Simulation summary

With DFT-PBEsol, we obtain for the band of the antisymmetric deformation of CH3 bonded to O (6 modes per cell) at the reacting site before the step O-Hf(OMe)3* + H2S → O-Hf(OMe)2(SH)* + MeOH (earlier: Hf(OMe)4 monomer binds at O-H and loses OMe as MeOH) on SiO₂(101) (α-cristobalite, 4.9 single silanols/nm²) (1.6 nm² surface cell) (remark: such values missed their lab check in r2SCAN+rVV10) a harmonic vibrational frequency (intensity-weighted average) of 1423 cm-1.